Task: estimate the PBEsol on r2SCAN+rVV10 geometries result for a shorted metal-ferroelectric-metal structure of Pca2_1 Hf₀.₅Zr₀.₅O₂(001) with W(110) as top and bottom electrodes (8 cation planes thick, ordered alloy, epitaxially strained bcc W, ideally abrupt interfaces, single polar domain, polarization with cubic fluorite as zero, directed toward the top, extra H atom between bottom-counted cation planes 3 and 4, one per 79 Å², neutral) (remark: not checked against measurements).
Answer: raw formation energy of an added H atom with respect to H₂ at 0 K 0.91 eV